DFT results

Within r²SCAN, Si substituting for Ni at the coincidence interface of NiAl(110) with Si-terminated 3C-SiC(111) (1.16 nm² of interface per solute atom, surface cell ratio 10:14, relative rotation 10.9°, residual SiC strain 1.4% / -0.6%) (remark: not checked against measurements; an idealized interface, with no sites tried inside the SiC) is found to have a free-surface segregation energy from a substitutional site in bulk NiAl (negative if bound), solute on the NiAl fracture surface of -1.38 eV.